GFN1-xTB (tight binding) run on Al4 As2 N1 P1 (No. 8) finished: volume per atom = 18.9 Å3/atom